Simulation summary

When MoPdAu (space group I4mm) is calculated with r2SCAN, the unscreened plasma frequency is 6.17 eV, the v<sub>F</sub>,rms is 5.93 ×10⁵ m/s, the figure of merit ρ<sub>0λ</sub> is 8.15 ×10⁻¹⁶ Ω m², the minimum plasma energy ħω_p is 5.64 eV, the largest principal plasma frequency is 6.42 eV and the ρλ product along the best axis is 7.45 ×10⁻¹⁶ Ω m².
We ran r2SCAN on YbSn(PO<sub>4</sub>)<sub>2</sub> (space group C2/c) and found that its saturation magnetic polarisation J<sub>s</sub> is 0.011 T and its spin polarization at the Fermi level is -77 %.
We ran r2SCAN on MgRuP (space group Pnma) and found that its atomic volume is 15 Å^3/atom.
We ran r2SCAN+U on CuRhO3 (space group Cmmm) and found that its 3d-projected local density of states at the Fermi level per eV per copper atom is 0.089, its 4d-projected local density of states at the Fermi level per eV per rhodium atom is 1.28 and its 2p-projected local density of states at the Fermi level per eV per oxygen atom is 0.35.
We ran r2SCAN shifted to the HSE06 gap on RbCu(SO4)2 (space group P-1) and found that its zero-frequency electronic refractive index is 2.06, its high-frequency dielectric constant is 4.25, its refractive index n (λ = 589 nm) is 2.76, its long-wavelength Δn is 0.704, its double refraction for 589 nm light is 1.772 and its direct absorption edge (α = 1 μm⁻¹) is 2.20 eV.
When Ba3MgMo2O9 (space group C2) is calculated with HSE06, the computed bandgap is 1.2 eV.
We ran r2SCAN on Fe3Al8 (space group C2/c) and found that its atomic volume is 14 Å^3/atom.
We ran r2SCAN on Ca2Mg3Ir (space group P63/mmc) and found that its stiffness matrix element C<sub>11</sub> is 68.4 GPa, its stiffness matrix element C<sub>12</sub> is 36.6 GPa, its stiffness matrix element C<sub>13</sub> is 37.7 GPa, its stiffness matrix element C<sub>33</sub> is 98.8 GPa and its stiffness matrix element C<sub>44</sub> is 24.6 GPa.
We ran r2SCAN on ordered Mg<sub>1.5</sub>Zn<sub>3.5</sub>Pd (space group R-3m) and found that its width of the energy range where the principal components of Re ε differ in sign is 0.00 eV and its absorptive part ε<sub>2</sub> of the interband dielectric function averaged from 800 to 2500 nm is 59.
When Nb<sub>2</sub>RhAu<sub>2</sub> (space group Immm) is calculated with r2SCAN, the real permittivity ε′ at 633 nm is -0.97 and the imaginary part of the dielectric constant at a wavelength of 633 nm is 21.
We ran r2SCAN+rVV10 on C15H6BrNO3 (space group P-1) and found that its E<sub>hull</sub> is 308 meV per atom, its E<sub>coh</sub> per atom is 5.67 eV per atom and its density is 1.87 g/cm^3.
We ran r2SCAN on Ca4N2Te (space group Cmcm) and found that its atomic volume is 21 Å^3/atom.